First-principles data

Calculations on the (110) surface of zinc-blende AlP (F-43m) (3.9 Å film) with r²SCAN+D3(BJ) yield an electron affinity of 3.70 eV.
With GGA-PBEsol, we obtain for hafnium zirconium tantalum oxide (Hf2ZrTaO8) (No. 38) a lattice constant a of 3.565 Å, a lattice constant b of 7.136 Å and a lattice constant c of 10.21 Å.